Simulation summary

amorphous InGaZnO4 of low density (5.53 g/cm³), In atom (bonded to 5 O at 2.06 to 2.25 Å), defect-free, quenched sample 1 by r2SCAN with semicore states (remark: such values missed their lab check, which had only other elements; a learned potential made the glass) → ¹¹⁵In nuclear quadrupole coupling constant (C_Q) 297 MHz